With r2SCAN+rVV10, we obtain for the etch step (*O)3Si(OH) + HF(g) + NH3(g) → (*O)3SiF + H2O(g) + NH3(g) (HF replacing OH, with NH3 as the proton's relay) on α-cristobalite SiO₂(101) with 4.9 Q3 silanols per nm² (1.63 nm² surface cell) (remark: a proton is already shared or passed in the adsorbed state; other bonds change too) a zero-point correction to the co-adsorption energy of both molecules before reaction of 0.27 eV.

Calculations on the etch step (*NH)(*O)Si(OH)2 + H2O(g) + H2O(g) → (*NH)Si(OH)3 + *OH + H2O(g) (H2O breaking the Si-O back bond, with a second H2O as the proton's relay; once the site has reacted with 1 H2O) on amorphous Si₂N₂O with 1.7 × 10¹⁴ NH₂/cm², 3.4 × 10¹⁴ OH/cm² and 3.4 × 10¹⁴ NH/cm² (scission of the 1.66 Å bond at the Si with starting bonds Si-O 1.62, 1.63, 1.66 Å and Si-N 1.71 Å, in-plane cell area 1.18 nm²) with r2SCAN+rVV10 (remark: one patch of a glass that a learned potential made; one site of one small amorphous model; the surface is metastable, as it has a lower form) yield a zero-point correction to the co-adsorption energy of both molecules before reaction of 0.22 eV.